First-principles data

formula & symmetry & case & method & result \\
\hline
VS₂ (vanadium disulfide) & - & atomically thin sheet & LDA & net magnetization 0.11 Bohr magnetons per atom \\
CaMg2Bi2 & P-3m1 & - & WC & effective mass of electrons 0.04 m₀ \\
ordered Nb₀.₅Ta₀.₅S₀.₇₅Te₀.₇₅Se₀.₅ & P3m1, no. 156 & - & r²SCAN & electronic DOS in a window of about ±0.4 eV centered on the Fermi energy 0.710 states/eV per atom \\
AgCu₃Ni₂Al₂ & Pmm2, no. 25 & - & r²SCAN & V/N 12.5 Å³ per atom \\